Simulation summary

1. LaNbPO (P4/nmm), (100) slab, 6.0 Å film: HISS work function 3.3 eV